Simulation summary

Compound, Symmetry, Case, Method, Remark, Result
orthorhombic InGa5As6, Pmm2, "neutral As vacancy (site 3 of 4), supercell size: 24 atoms", DFT (PBEsol), -, average displacement of first-nearest-neighbor atoms away from the defect site -0.246 angstrom; greatest distance moved by any host atom 0.947 angstrom
monoclinic W2Mo2Se5Te3, Cm, "neutral Te antisite on the Se site (site 1 of 5), supercell size: 24 atoms", rev-vdW-DF2, -, average displacement of first-nearest-neighbor atoms away from the defect site 0.050 angstrom; greatest distance moved by any host atom 0.081 angstrom
cubic V6PtSi, Pm-3, "neutral Si vacancy, supercell size: 32 atoms", DFT (PBE), -, average displacement of first-nearest-neighbor atoms away from the defect site 0.047 angstrom; greatest distance moved by any host atom 0.065 angstrom
t-ZrO2, -, "neutral Zr vacancy, supercell size: 24 atoms", DFT (PBEsol), -, average displacement of first-nearest-neighbor atoms away from the defect site 0.059 angstrom; greatest distance moved by any host atom 0.271 angstrom
rhombohedral Hf4TiN5, R-3m, "neutral Hf vacancy (site 2 of 2), supercell size: 30 atoms", DFT (PBE), -, average displacement of first-nearest-neighbor atoms away from the defect site 0.085 angstrom; greatest distance moved by any host atom 0.158 angstrom
pyrite-type SiP2, Pa-3, "neutral Si vacancy, 24-atom cell", DFT (r2SCAN), -, average displacement of first-nearest-neighbor atoms away from the defect site -0.054 angstrom; greatest distance moved by any host atom 0.063 angstrom
monoclinic Sn2GeSi3N8, Pm, "neutral Sn vacancy (site 2 of 2), supercell size: 28 atoms", DFT (PBE), -, average displacement of first-nearest-neighbor atoms away from the defect site 0.079 angstrom; greatest distance moved by any host atom 0.192 angstrom
monoclinic Ge3Si2C, Cm, "neutral Ge vacancy (site 2 of 6), supercell size: 36 atoms", DFT (PBEsol), doubtful: the result may have an error that comes from the set-up or the analysis, average displacement of first-nearest-neighbor atoms away from the defect site 0.401 angstrom
orthorhombic HfTi2VO8, Cmm2, "neutral O vacancy (site 4 of 4), supercell size: 24 atoms", DFT (r2SCAN), -, average displacement of first-nearest-neighbor atoms away from the defect site 0.341 angstrom; greatest distance moved by any host atom 0.406 angstrom
monoclinic Os3Sn15O14, Cm, "neutral O vacancy (site 6 of 10), supercell size: 32 atoms", DFT (r2SCAN), -, average displacement of first-nearest-neighbor atoms away from the defect site -0.029 angstrom; greatest distance moved by any host atom 0.334 angstrom
monoclinic Ge9Si, Cm, "neutral Ge vacancy (site 5 of 9), supercell size: 30 atoms", DFT (PBE), -, average displacement of first-nearest-neighbor atoms away from the defect site -0.608 angstrom; greatest distance moved by any host atom 2.193 angstrom
L11 PtCu, R-3m, "neutral Cu vacancy, 32-atom cell", DFT (PBEsol), -, average displacement of first-nearest-neighbor atoms away from the defect site -0.019 angstrom; greatest distance moved by any host atom 0.025 angstrom